Computed values

With r2SCAN+rVV10, we obtain for Ba<sub>4</sub>AgSe<sub>3</sub> (Pmmm, no. 47) a Bader volume averaged over Ag sites of 44.4 Å^3, a Bader volume averaged over Ba sites of 29.5 Å^3 and a Bader volume averaged over Se sites of 43.8 Å^3.